Computed values

compound  system  theory  remark  log10 of the rate constant of crossing the barrier in s⁻¹ (from the adsorbed state, 25 °C)  log10 of the rate constant of crossing the barrier in s⁻¹ (from the adsorbed state, 250 °C)  log10 of the rate constant of crossing the barrier in s⁻¹ (from the adsorbed state, 600 °C)
amorphous SiO2 with 4.1 OH per nm²  etch step (*O)Si(OH)3 + H2O(g) → *OH + Si(OH)4(g) (H2O breaking the last Si-O back bond, with a neighbouring group of the surface as the proton's relay; once the site has reacted with 1 H2O), at a site where one Si atom starts bonded to O at 1.61, O at 1.62, O at 1.63, O at 1.64 Å, 1.45 nm² cell  transition-state theory on ωB97M-V//r2SCAN+rVV10  r2SCAN+rVV10 missed its lab check on barriers; a higher saddle may lie on the way; one patch of a glass that a learned potential made; one site of one small amorphous model; the products lie above the transition state; the surface is metastable, as it has a lower form  -11.0  -1.2  4.0